Calculations on In2LuNi (space group Cmcm, no. 63) with r²SCAN yield a net magnetization of 0.00 μB per atom. Calculations on anhydrous calcium sulfate (CaSO4) (space group I41/amd, no. 141) with r²SCAN yield a net magnetization of 0.00 μB per atom. Calculations on K2CrSe2 (space group Immm) with PBE yield a net magnetization of 0.00 μB per atom. With r²SCAN, we obtain for GaLiSiTe4 (space group I-4, no. 82) a net magnetization of 0.00 μB per atom. With r2SCAN+U, we obtain for AlCr2O8W (space group Imm2, no. 44) (remark: the magnetic order is undecided) a net magnetization of 0.42 μB per atom. Calculations on SrNiIr (space group Imma) with r²SCAN yield a net magnetization of 0.11 μB per atom. Calculations on Ca2LuTaO6 (space group P21/c) with PBE yield a net magnetization of 0.00 μB per atom. Calculations on BaAg2S2 (space group P-3m1) with HSEsol yield a net magnetization of 0.00 μB per atom. Calculations on cubic caesium silver bismuth bromide with rev-vdW-DF2 yield a net magnetization of 0.00 μB per atom. With r²SCAN, we obtain for CIr2SnSr2 (space group Immm, no. 71) a net magnetization of 0.00 μB per atom. Calculations on AlB2Mg (space group R3m, no. 160) with r²SCAN yield a net magnetization of 0.00 μB per atom. Calculations on KU4O9(OH)3 (space group R3) with r2SCAN+U yield a net magnetization of 0.00 μB per atom.